At the transition-state theory on rev-vdW-DF2//r²SCAN+rVV10 level, tetrakis(dimethylamido)hafnium adsorbed on a full inhibitor layer of benzenethiol (bound by PhSH → C6H5S* + ½ H2; 1.9 per nm²), less one molecule per cell, on bare (0001) face of ruthenium (lateral cell area 1.57 nm², under 10 Pa of gas) (remark: not checked against measurements; the inhibitors move aside, over an unknown barrier; with estimated vibrations) shows a log10 of the equilibrium fractional coverage by the intact molecule, ignoring reactions (250 °C) of 0.0. At the rev-vdW-DF2//r²SCAN+rVV10 level, the reaction Hf(MeCp)2Me2 → Hf(MeCp)2Me* + Me* (Hf(MeCp)2Me2 = dimethylbis(methylcyclopentadienyl)hafnium) on clean (100) surface of TiN (1.78 nm² supercell) (remark: not checked against measurements) shows a reaction energy (from the separated reactants to the adsorbed products, with the surface annealed) of -0.59 eV. According to transition-state theory on r²SCAN+rVV10, the reaction Hf(NO3)4 → Hf(NO3)3* + NO3* at a full inhibitor layer of acetic acid (bound by AcOH + OH* → C2H3O2* + H2O; 6.7 per nm²) on amorphous HfO2 with 6.7 OH per 100 Å² of surface (lateral cell area 1.19 nm², under 10 Pa of gas) (remark: not checked against measurements; a higher saddle may lie on the way; a surface atom is drawn up, over an unknown barrier; no saddle was found; one patch of a glass that a learned potential made; the product can fall back, so it assumes a further step that takes 1 s; the products lie above the transition state; with estimated vibrations) has a log10 of the net rate per site in s⁻¹, ignoring competing reactions (150 °C) of -26.5, a log10 of the net rate per site in s⁻¹, ignoring competing reactions (250 °C) of -21.7 and a log10 of the net rate per site in s⁻¹, ignoring competing reactions (350 °C) of -20.6. At the transition-state theory on rev-vdW-DF2//r²SCAN+rVV10 level, the reaction AlMe2(OiPr) → AlC4H10O* + CH3* (AlMe2(OiPr) = isopropoxodimethylaluminium) at a full inhibitor layer of butanethiol (bound by BuSH → C4H9S* + ½ H2; 6.1 per nm²) on bare (110) face of tungsten (lateral cell area 1.48 nm², under 10 Pa of gas) (remark: not checked against measurements; from a constrained structure, not a true saddle; the inhibitors move aside, over an unknown barrier; the top may be a constrained point on the way into the layer; with estimated vibrations) shows a Arrhenius activation energy of the reaction from the adsorbed state (250 °C) of 3.60 eV, a log10 of the rate constant of the reaction from the adsorbed state in s⁻¹ (250 °C) of -23.9 and a log10 of the reaction probability per collision (250 °C) of -39.4. According to transition-state theory on rev-vdW-DF2//r²SCAN+rVV10, bis(ethylcyclopentadienyl)ruthenium adsorbed on a full inhibitor layer of 1,3-diisopropylimidazol-2-ylidene (bound by IiPr → IiPr*; 1.3 per nm²) on bare (111) face of copper (1.48 nm² supercell) (remark: not checked against measurements; with estimated vibrations) has a Arrhenius activation energy of molecular desorption (250 °C) of 0.56 eV, a log10 of the rate constant of molecular desorption in s⁻¹ (150 °C) of 11.5 and a log10 of the rate constant of molecular desorption in s⁻¹ (250 °C) of 12.8. According to rev-vdW-DF2//r²SCAN+rVV10, the reaction O-H* + Al(iBu)3 → O-Al(iBu)2* + isobutane (Al(iBu)3 = triisobutylaluminium) at a full inhibitor layer of (dimethylamino)trimethylsilane (bound by SiMe3(NMe2) + H* → SiC3H9* + C2H7N; 0.7 per nm²) on methylated amorphous SiO2 (a model of SiOCH), with 2.8 Si-CH3 and 1.4 OH per nm² (1.45 nm² cell) (remark: not checked against measurements; one patch of a glass that a learned potential made; the slab may have a lower form) has a transition-state energy (relative to the separated reactants) of 0.72 eV, an activation barrier (from the adsorbed state) of 1.52 eV, a shift of the transition-state energy by the inhibitor (inhibited less uninhibited surface, each at its best site) of 1.61 eV, a reaction energy (from the separated reactants to the adsorbed products) of -1.66 eV and a reaction energy (from the separated reactants to the separated products) of -1.33 eV.